Simulation summary

1. LuIr3B2 (P6/mmm), r2SCAN structure: r2SCAN with spin–orbit coupling + Boltzmann transport with a constant relaxation time (remark: the same calculation in r2SCAN missed its lab check on Hall coefficients for a constant mean free path; the mean Hall coefficient's sign depends on the scattering that is assumed; so anisotropic that a polycrystal's value can lie far from the mean) ordinary weak-field Hall coefficient at 295 K (negative if electron-like) (field along a) 4.17 ×10⁻¹⁰ m³/C, ordinary weak-field Hall coefficient at 295 K (negative if electron-like) (field along c) -0.578 ×10⁻¹⁰ m³/C, ordinary weak-field Hall coefficient at 295 K (negative if electron-like) (averaged over directions) 2.59 ×10⁻¹⁰ m³/C
2. ZrCl4 adsorbed on hydroxylated bixbyite Y2O3(111), with 3.1 bridging OH per nm², coverage 0.52 per nm², intact: HSE06-D3//r2SCAN+rVV10 (remark: not checked against measurements; at best metastable, as a reacted form is lower in r2SCAN+rVV10; a bond of the surface opens) adsorption energy (negative if bound) -3.90 eV
3. aqueous conversion of [ZnBr(H2O)5]⁺ (octahedral, singlet) to [ZnBr(H2O)3]⁺ (tetrahedral, singlet), balanced with H2O(l): ωB97M-V/SMD//B3LYP-D4 with no outer waters (remark: not checked against measurements) standard Gibbs energy change at 25 °C 1.5 kJ/mol
4. gaseous Fe(CO)4(NCMe), name: (acetonitrile)tetracarbonyliron: r2SCAN-D4//ωB97X-D3(BJ) (remark: not checked against measurements; the double hybrid and the other functionals disagree) vertical ionization energy 7.56 eV, adiabatic ionization energy 6.95 eV, adiabatic electron affinity (the anion is in loosely held pieces) 1.88 eV
5. vacuum-separated HfO₂ (101) slab containing 6 cation planes and constructed from the tetragonal structure (space group P42/nmc), indexed with a = 3.6 Å, b = 3.6 Å, c = 5.2 Å, no adsorbates, Ba-doped in the second cation layer, 1 Ba on Hf sites and 1 O vacancy per 45 Å² cell: r2SCAN+rVV10 (remark: not checked against measurements; the doped film is only metastable; the k-mesh can miss a band edge) ionisation energy (face near the dopants) 6.57 eV, ionisation energy (far face) 7.16 eV, electron affinity (face near the dopants) 2.24 eV, electron affinity (far face) 2.83 eV, calculated band gap (counting any surface states) 4.3 eV
6. Si₀.₅Ge₀.₅(100)-(2×1) with one H per dimer atom, etch step H2O2(g) → H2O (near the surface, with no covalent bond to it) + O (on the site's own Si and its neighbour Ge), with the surface's Si-Ge (the named bond) parted (the first reaction of H2O2 near the Si-Ge dimer bond of (*Ge)(*GeH)(*Si)SiH), Si site with initial d(Si–H) = 1.49 Å, d(Si–Si) = 2.36 Å, d(Si–Ge) = 2.40, 2.45 Å, 1.22 nm² supercell: transition-state theory on r2SCAN+rVV10 (remark: this method missed its lab check on barriers; another bond may react more easily; one random arrangement of the alloy) log10 of the rate of crossing the barrier in s⁻¹ (from the gas at 1 Torr, per free site, 25 °C) -5.6, log10 of the rate of crossing the barrier in s⁻¹ (from the gas at 1 Torr, per free site, 250 °C) -2.2, log10 of the rate of crossing the barrier in s⁻¹ (from the gas at 1 Torr, per free site, 600 °C) -0.1, log10 of the rate constant of crossing the barrier in s⁻¹ (from the adsorbed state, 25 °C) 0.4, log10 of the rate constant of crossing the barrier in s⁻¹ (from the adsorbed state, 250 °C) 5.3, log10 of the rate constant of crossing the barrier in s⁻¹ (from the adsorbed state, 600 °C) 7.9
7. 8-monolayer-thick MoS₂ film with AbA BcB CaC AbA BcB CaC AbA BcB stacking order, site letters run upward through the stack, cations lowercase and anions uppercase: HSE06 on r2SCAN+rVV10 geometries (remark: not checked against measurements) share of the conduction band minimum on layer 3 from the bottom 0.00 %, share of the conduction band minimum on layer 4 from the bottom 0.00 %, share of the conduction band minimum on layer 5 from the bottom 0.00 %, share of the conduction band minimum on layer 6 from the bottom 0.00 %, share of the conduction band minimum on layer 7 from the bottom 0.00 %, share of the conduction band minimum on layer 8 from the bottom 0.00 %
8. bare TiN(100), reaction C5H4N* + H2O → pyridine + OH* at a full inhibitor layer of pyridine (bound by pyridine → C5H4N* + ½ H2; 4.5 per nm²), 1.78 nm² cell, gas at 10 Pa: transition-state theory on rev-vdW-DF2//r2SCAN+rVV10 (remark: r2SCAN+rVV10 missed its lab check on layers' densities and losses) log10 of the net rate per site in s⁻¹, ignoring competing reactions (150 °C) 4.8, log10 of the net rate per site in s⁻¹, ignoring competing reactions (250 °C) 4.7, log10 of the net rate per site in s⁻¹, ignoring competing reactions (350 °C) 4.7, log10 of the net rate per site in s⁻¹, ignoring competing reactions (450 °C) 4.5
9. electron-impact ion-pair formation from gas-phase GeH₂FCl giving GeHFCl⁺ and H⁻: r2SCAN-D4//ωB97X-D3(BJ) (remark: not checked against measurements) thermochemical threshold energy at 0 K 11.27 eV
10. vapor-phase exchange reaction of MoCl₄ with SiH₃N(CH₃)₂ yielding Mo(N(CH₃)₂)Cl₃ and SiH₃Cl: transition-state theory with Eckart tunneling on ωB97M-V//ωB97X-D3(BJ) (remark: not checked against measurements; overstated, as the saddle lies below the reactants) log10 of the reaction probability per collision (100 °C, high-pressure limit) -5.3, log10 of the reaction probability per collision (200 °C, high-pressure limit) -5.5, log10 of the reaction probability per collision (300 °C, high-pressure limit) -5.6, log10 of the reaction probability per collision (400 °C, high-pressure limit) -5.7
11. a free-standing (101) film of 4 cation layers cut from polar orthorhombic (Pca21) HfO2, polar axis c, with 3 H2O taken up on each face and 1 × (H⁺ taken off on the positive face and H⁺ added on the negative face) per 36 Å² cell: HSE06 on r2SCAN+rVV10 geometries (remark: not checked against measurements; sensitive to the arrangement of H; the k-mesh can miss a band edge) electron affinity (from the bulk band edge, polarization's positive face) 1.53 eV, electron affinity (from the bulk band edge, polarization's negative face) 0.28 eV
12. NiSi (#62), self-supporting film (orientation (010), thickness 0.67 nm), slab of 4 atomic layers, ordered N adlayer (3.5 atoms/nm²) on the top surface, 300 K, transport along [100]: DFT (r2SCAN) (remark: not checked against measurements) ballistic conductance per width 3.68 G₀/nm, ballistic conductance per cross-sectional area 0.428 ×10¹⁵ S/m², ratio to the bulk's ballistic conductance per area 0.661, ratio to the bulk's conductivity (at the same constant relaxation time) 0.371, ratio to the clean film's ballistic conductance (along the same crystal direction) 0.627
13. non-crystalline In-Zn oxide of metal composition In:Zn = 1:3, O atom (neighbours Zn at 1.89 Å (which has 4 O), Zn at 1.98 Å (5 O), In at 2.13 Å (6 O), In at 2.22 Å (4 O); 3.19 Å from the defect) at an O vacancy (charge 0; the missing O was bonded to 2 In and 2 Zn; nearest metals Zn at 1.5 Å, In at 1.9 Å, In at 2.4 Å, Zn at 2.6 Å and Zn at 3.0 Å), spectral broadening 1 eV, measured ZnO peak used as the energy calibration standard: r2SCAN with a full core hole (remark: not checked against measurements; a learned potential made the glass; it may ionize in a larger cell; includes a lasting rearrangement of the glass) peak cross-section of the O K-edge absorption (1st of 2 peaks) 0.98 Mb, peak cross-section of the O K-edge absorption (2nd of 2 peaks) 0.39 Mb
14. dissociation of adsorbed SiHF₂ into adsorbed SiF₂ and H on Rh(211): harmonic transition-state theory on optB88-vdW//rev-vdW-DF2 (remark: the same calculation in rev-vdW-DF2 missed its lab check on barriers; the saddle is mainly another motion than the bond's breaking) log10 of the forward rate constant in s⁻¹ (200 °C) 11.9, log10 of the forward rate constant in s⁻¹ (300 °C) 12.0, log10 of the forward rate constant in s⁻¹ (400 °C) 12.0, log10 of the backward rate constant in s⁻¹ (300 °C, per site at unit coverages) 2.1
15. GaAs(110) clean surface, reaction PH3(g) → PH2* + H* (dissociative adsorption; PH2 goes to the Ga atom and H to the As atom) at two bonded surface atoms (bare Ga and bare As), in-plane supercell area 1.35 nm²: r2SCAN+rVV10 (remark: this method missed its lab check on barriers) activation barrier (from the adsorbed state) 1.38 eV, transition-state energy (relative to the separated reactants) 0.56 eV, reverse barrier 1.11 eV
16. gaseous HfF, name: hafnium monofluoride: binary-encounter-Bethe (BEB) theory on Hartree-Fock orbitals with an ωB97M-V threshold (remark: not checked against measurements; its ionization threshold is unsure; Hartree-Fock's electronic state may differ from DFT's) peak total electron-impact ionization cross section 6.48 Å², electron energy at the peak of the ionization cross section 58 eV
17. Si(110), with one H on each top Si atom, then modified (added H: 4.8 per nm²), recoil ejection of SiH3 from the surface, entire SiH₃ fragment knocked perpendicularly away from the surface, initially held by 1 Si–Si bond with its Si atom 0.97 Å lower than the highest atom, lateral cell area 1.25 nm², 0 K: DFT (r2SCAN) (remark: Bader's method divides the host's own bonds unreliably) Bader charge of the kicked Si (before the kick) 1.96 e, mean Bader charge of the Si bonded to it (before the kick) -0.02 e
18. gas-phase reaction HN(CH3)2 + Si(NH2)4 → NH3 + Si(NH2)3(N(CH3)2), second reactant: a molecular model of an amino group; surface modeled: silicon nitride: transition-state theory with Eckart tunneling on PBE0-D3(BJ)//ωB97X-D3(BJ) (remark: not checked against measurements; part of the path wasn't followed, so the barrier may be higher) log10 of the rate constant in cm³ molecule⁻¹ s⁻¹ (100 °C, high-pressure limit) -27.9, log10 of the rate constant in cm³ molecule⁻¹ s⁻¹ (200 °C, high-pressure limit) -25.3, log10 of the rate constant in cm³ molecule⁻¹ s⁻¹ (300 °C, high-pressure limit) -23.5, log10 of the rate constant in cm³ molecule⁻¹ s⁻¹ (400 °C, high-pressure limit) -22.2
19. amorphous InGaZnO_x (In/Ga/Zn molar ratio 3/1/2), Zn atom (bonded to 4 O; 3.66 Å from the defect) at an O vacancy (charge 0; the missing O was bonded to 3 In and 1 Zn; nearest metals Zn at 1.6 Å, In at 1.9 Å, In at 2.5 Å, In at 2.9 Å and In at 3.1 Å): DFT (r2SCAN) (remark: not checked against measurements; a learned potential made the glass; it may ionize in a larger cell; with the core hole its sign may differ) initial-state Zn 1s binding-energy shift (relative to its element's mean in the defect-free film) 0.19 eV, initial-state Zn 1s binding-energy shift (relative to the same atom without the defect) 0.67 eV
20. gaseous CrO2I2, name: diiododioxochromium: binary-encounter-Bethe (BEB) theory on Hartree-Fock orbitals with an ωB97M-V threshold (remark: not checked against measurements; its ionization threshold is unsure; Hartree-Fock's electronic state may differ from DFT's) total electron-impact ionization cross section at 70 eV 14.3 Å², total electron-impact ionization cross section at 100 eV 13.7 Å², total electron-impact ionization cross section at 200 eV 10.9 Å², total electron-impact ionization cross section at 500 eV 6.45 Å², total electron-impact ionization cross section at 1000 eV 3.94 Å²
21. isolated neutral Nb–Cs atom pair, lowest-energy state found, classical scattering from the repulsive branch, Cs incident on Nb at rest, as a function of laboratory energy: scalar-relativistic r2SCAN (remark: not checked against measurements) nuclear stopping cross section (at 243 eV) 682 eV Å², nuclear stopping cross section (at 729 eV) 1280 eV Å², nuclear stopping cross section (at 2431 eV) 2300 eV Å², nuclear stopping cross section (at 7292 eV) 3700 eV Å²
22. amorphous In-Ga-Zn oxide (In:Ga:Zn = 3:1:1), O atom (bonded to 2 In and 1 Ga at 1.90 to 2.15 Å), defect-free, quenched sample 2: HSE06 on r2SCAN geometries (remark: such values missed their lab check; a learned potential made the glass) quadrupole coupling C_Q of ¹⁷O 5.88 MHz
23. amorphous InGaZnO_x (In/Ga/Zn molar ratio 1/1/2), O atom (bonded to 1 In, 1 Ga and 2 Zn; 3.23 Å from the defect) at an O vacancy (charge +2; the missing O was bonded to 1 In, 1 Ga and 2 Zn; nearest metals Zn at 2.4 Å, Zn at 2.4 Å, Ga at 2.6 Å, Zn at 3.3 Å and Ga at 3.4 Å): DFT (r2SCAN) (remark: such values missed their lab check; a learned potential made the glass; includes a lasting rearrangement of the glass) quadrupole coupling C_Q of ¹⁷O 3.05 MHz, field-gradient asymmetry η 0.73
24. a shorted capacitor of monoclinic (P21/c) Hf0.5Zr0.5O2 (001) between Ti-ended TiN(111) electrodes, 8 cation planes thick, ordered alloy, clamped to the polar phase's lattice, twofold axis a along the polar phase's long axis, rock-salt TiN strained to fit the film, abrupt single-domain model: r2SCAN+rVV10 (remark: not checked against measurements; the reference film became distorted at an interface) energy relative to the same capacitor with a polar film 17 meV per formula unit, part of the energy relative to the polar capacitor that comes from the two interfaces and the field 0.50 J/m²